DFT results

Task: estimate the DFT (r2SCAN) result for a two-dimensional (2D) nanosheet of Ge4H.
Answer: calculated lowest direct band-gap energy E_dir 0.291 eV

Q: What does DFT (LDA) give for the (100) rutile chromium dioxide surface (P42/mnm) (8.8 Å thick film)?
A: The E_vac − E_F is 6.28 eV.

Q: What does DFT-PBE give for the (11-20) TiSiC2 surface (R3m) (9.6 Å thick film)?
A: The calculated lowest direct band-gap energy E_dir is 0.936 eV.

Q: What does PET-OMAD-S (machine-learned potential) give for the (100) TaMoC2 surface (Imm2) (4.4 Å thick film)?
A: The surface energy is 3.20 J/m^2.

Q: What does DFT-PBE give for the (001) surface of Ruddlesden-Popper Sr2TiO4 (I4/mmm) (18.8 Å film)?
A: The E_vac − E_VBM is 4.02 eV.

Task: estimate the HSEsol result for the (11-20) In2AlP2As surface (P3m1) (4.2 Å thick film).
Answer: E_vac − E_VBM 6.00 eV

Q: What does r²SCAN+rVV10 give for a neutral tellurium-on-bismuth antisite defect in a sheet of ordered BiSbSe0.5Te2.5 (supercell size: 20 atoms) (remark: doubtful)?
A: The E_vac − E_F is 4.66 eV.

Task: estimate the DFT (LDA) result for a neutral tungsten-on-phosphorus antisite defect in a sheet of WPCl (supercell size: 36 atoms) (remark: doubtful).
Answer: E_vac − E_F 5.60 eV

Q: What does SevenNet-l3i5 (machine-learned potential) give for the (11-20) MgZn2Se3 surface (P3m1) (4.1 Å thick film)?
A: The surface energy is 0.30 J/m^2.

Q: What does DFT (r2SCAN) give for a sheet of LiSbO2 (P4mm) (1 layer)?
A: The m_h* (harmonic average over directions) is 0.726 m_e.

Task: estimate the DFT-PBEsol result for the (010) ordered Hf0.5Zr0.5O2 surface (P21/m) (5.4 Å thick film).
Answer: calculated energy gap 3.05 eV

Q: What does MACE-MPA-0+D3(BJ) (machine-learned potential) give for a two-dimensional (2D) nanosheet of Bi2InSbTe6 (Pm) (1 layer thick)?
A: The cleavage energy E_cl is 0.49 J/m^2.

Task: estimate the revTPSS result for the (001) Ag4WO4 surface (I4/mmm) (9.7 Å thick film).
Answer: EA 3.73 eV

Task: estimate the DFT-PBE result for RhCo (P63/mmc).
Answer: cell volume per atom 12.9 Å^3/atom

Q: What does DFT-PBEsol give for KH2OBrCl2 (Pc) (remark: doubtful: the cell and its end members may not have kept one structure)?
A: The mixing energy relative to KH2OBr3 and KH2OCl3 in the Pc structure is -40.27 meV/atom.

Q: What does DFT-PBEsol give for a (110) slab of ThS (thorium monosulfide) (Fm-3m) (10.0 Å thick film)?
A: The E_vac − E_F is 3.05 eV.
As measured, ThS (Fm-3m) has a work function of 3.4 eV (Richardson value, A = 100 A/cm2K2, thermionic emission).

Q: What does PBE+D3(BJ) give for Ga2NAs (P3m1)?
A: The density of states N(E) averaged over approximately E_F ± 0.2 eV is 0.142 states/eV per atom.

Q: What does PET-OMAD-S (machine-learned potential) give for Mg4Ge4SN7 (P1) (close pair)?
A: The pair interaction energy (negative = attractive) is 1.496 eV.

Q: What does DFT-PBEsol give for the (100) AgCu2AuSn2 surface (I4mm) (8.2 Å thick film)?
A: The E_vac − E_F is 4.45 eV.

Q: What does hybrid DFT (HSE06) give for a neutral aluminum-site vacancy (next to 1 As and 3 Sb) in ordered AlAs0.5Sb0.5 (P3m1) (supercell size: 36 atoms)?
A: The total magnetic moment per cell is 1 Bohr magnetons and the highest spin magnetic moment among all atomic sites is 0.128 Bohr magnetons.

Q: What does DFT (r2SCAN) give for the (10-10) PdCo2Si6 surface (P-3m1) (6.5 Å thick film)?
A: The density of states N(E) averaged over approximately E_F ± 0.2 eV is 0.433 states/eV per atom.

Task: estimate the DFT (LDA) result for AuAg (R-3m).
Answer: density of states N(E) averaged over approximately E_F ± 0.4 eV 0.287 states/eV per atom

Task: estimate the PBE+D3(BJ) result for a chlorine dopant on a sulfur site in MoVS2Te2 (P-6m2) (12.5% Cl substitution).
Answer: density of states N(E) averaged over approximately E_F ± 0.4 eV 0.642 states/eV per atom, spin polarisation near the Fermi level -12.79 %, total magnetic moment per cell 3.602 Bohr magnetons and highest spin magnetic moment among all atomic sites 0.644 Bohr magnetons

Task: estimate the HSE06@PBE result for a two-dimensional (2D) nanosheet of ordered MoS0.5Se1.5 (P2/m) (3-layer slab).
Answer: calculated energy gap 1.35 eV